First-principles data

compound; case; method; remark; result
a-Ga-Zn-O (cation ratio Ga:Zn = 2:1); hydroxyl's H at interstitial H (charge +1); LAK on r2SCAN geometries; "such values missed their lab check, which had only other elements; a learned potential made the glass; some sites include a lasting rearrangement of the glass"; "size of the quadrupole coupling C_Q of ²H (mean over 6 sites) 0.184 MHz; size of the quadrupole coupling C_Q of ²H (lowest of 6 sites) 0.102 MHz; size of the quadrupole coupling C_Q of ²H (highest of 6 sites) 0.241 MHz; scatter (1σ) of the size of the quadrupole coupling C_Q of ²H (over 6 sites) 0.051 MHz"
COOH adsorbed on the Ir(111) surface precovered with 11.6 × 10^14 F atoms/cm²; surface cell area 1.03 nm²; optB88-vdW//rev-vdW-DF2; the same calculation in rev-vdW-DF2 missed its lab check on clean surfaces; "formation energy (against H2O(g), CH4(g) and H2(g)) 0.36 eV; change in adsorption energy from the clean surface (positive if weaker) -0.62 eV"